DFT results

r²SCAN+rVV10//rev-vdW-DF2 run on atomic O on Cp-precovered Mo(321) (2.4 Cp/nm²), slab area 1.67 × 10⁻¹⁴ cm² per cell (remark: the same calculation in rev-vdW-DF2 missed its lab check on clean surfaces; the layer has a lower arrangement that the search missed; the clean surface's cell may differ in width) finished: ΔE_ads relative to the clean surface (positive = weaker adsorption) = 0.11 eV